First-principles data

compound, symmetry, method, remark, formation energy [eV/atom]
NaTaP2, R-3m, BLYP, doubtful: it includes the strain energy of another functional's geometry, -0.56